Calculated properties

## amorphous HfO2 with 6.7 OH per 100 Å² of surface, reaction O-H* + Hf(NMe2)4 → O-Hf(NMe2)3* + HNMe2 (Hf(NMe2)4 = tetrakis(dimethylamido)hafnium) at a full inhibitor layer of bis(dimethylamino)dimethylsilane (bound by SiMe2(NMe2)2 + H* → SiC4H12N* + C2H7N; 1.7 per nm²), less one molecule per cell,, 1.19 nm² of surface per supercell
r2SCAN+rVV10 results
remark: one patch of a glass that a learned potential made; other bonds change too
d(H–N) of the reacting pair at the TS: 1.38 Å
d(Hf–O) of the reacting pair at the TS: 2.03 Å
d(O–H) of the reacting pair at the TS: 1.16 Å
d(Hf–N) of the reacting pair at the TS: 2.24 Å

## β-Si3N4(0001) with 6.0 OH and 6.0 NH per nm², reaction O-H* + Hf(NMe2)4 → O-Hf(NMe2)3* + HNMe2 (Hf(NMe2)4 = tetrakis(dimethylamido)hafnium) at a full inhibitor layer of bis(dimethylamino)dimethylsilane (bound by SiMe2(NMe2)2 + H* → SiC4H12N* + C2H7N; 2.0 per nm²), less one molecule per cell,, 1.50 nm² cell
r2SCAN+rVV10 results
remark: an unconfirmed saddle; the slab has a lower form
d(H–N) of the reacting pair at the TS: 1.39 Å
d(Hf–O) of the reacting pair at the TS: 3.93 Å
d(O–H) of the reacting pair at the TS: 1.13 Å
d(Hf–N) of the reacting pair at the TS: 2.14 Å

## pristine TiN(100), reaction RuCp2 → C10H9Ru* + H* (by C-H scission, with the H going to the surface's N; RuCp2 = bis(cyclopentadienyl)ruthenium) at a full inhibitor layer of acetic acid (bound by AcOH → C2H3O2* + ½ H2; 5.6 per nm²), 1.78 nm² of surface per supercell
r2SCAN+rVV10 results
d(H–N) of the reacting pair at the TS: 1.12 Å
d(C–H) of the reacting pair at the TS: 2.12 Å
d(C–Ti) of the reacting pair at the TS: 4.22 Å

## amorphous Al2O3 with 7.2 OH per 100 Å² of surface, reaction O-H* + Mo(NtBu)2(NMe2)2 → O-Mo(NtBu)2(NMe2)* + HNMe2 (Mo(NtBu)2(NMe2)2 = bis(tert-butylimido)bis(dimethylamido)molybdenum) at a full inhibitor layer of acetylacetone (enol) (bound by Hacac + OH* → C5H7O2* + H2O; 3.6 per nm²), 1.11 nm² of surface per supercell
r2SCAN+rVV10 results
remark: a surface atom is drawn up, over an unknown barrier; an unconfirmed saddle; one patch of a glass that a learned potential made; the slab has a lower form
d(H–N) of the reacting pair at the TS: 1.27 Å
d(Mo–O) of the reacting pair at the TS: 2.27 Å
d(O–H) of the reacting pair at the TS: 1.25 Å
d(Mo–N) of the reacting pair at the TS: 2.16 Å